Within HSE06, Na1 Se1 Te1 Y1 [R3m, rhombohedral] is found to have a theoretical E_g^dir of 3.062 eV.
ZnCu2SnTe3Se [Cm] was studied in HSE06 (remark: doubtful), where its theoretical E_g^dir equals 0.567 eV.
Al1 Cu1 Mg2 Se4 [I-42m, tetragonal] was studied in PBEsol, where its theoretical E_g^dir equals 1.366 eV.
Within PBE0, HgZn4Se4Te [Imm2] is found to have a theoretical E_g^dir of 1.799 eV.
Within DD-r2SCANH, Al1 In2 N5 Sc2 [R3m, rhombohedral] (under 2 GPa pressure) is found to have a theoretical E_g^dir of 3.683 eV.
Within vdW-DF3-opt2, Pb2 S1 Sn1 Te2 [P3m1, trigonal] (under biaxial strain of -1.6% in the (0001) plane) (remark: doubtful: the gap is so narrow that the bands may be crossed or inverted) is found to have a theoretical E_g^dir of 0.298 eV.
Ge4S2SeTe [Cm] (at 0.5 GPa) was studied in HSE06, where its theoretical E_g^dir equals 0.508 eV.
antiperovskite Ca3SnO [Pm-3m] (+2.25% biaxial strain in the (110) plane) was studied in r2SCAN+D3(BJ) (remark: doubtful: the gap is so narrow that the bands may be crossed or inverted), where its theoretical E_g^dir equals 0.077 eV.
InAl2N3 [P-3m1] (+0.8% uniaxial strain along [11-20]) was studied in LDA, where its theoretical E_g^dir equals 2.966 eV.
Within HSE06, gamma-CsPbI3 [Pnma, orthorhombic] is found to have a theoretical E_g^dir of 3.307 eV.
Bi1 In1 Te2 [R3m, rhombohedral] was studied in RS-DDH+SOC (remark: doubtful: the gap is so narrow that the bands may be crossed or inverted), where its theoretical E_g^dir equals 0.099 eV.
Experimentally, unstrained CdS (P63mc) has a band gap of 2.4 eV (bulk). rock-salt CdS (under biaxial strain of -0.5% in the (110) plane) was studied in PBEsol (remark: doubtful: the gap is so narrow that the bands may be crossed or inverted), where its theoretical E_g^dir equals 1.772 eV.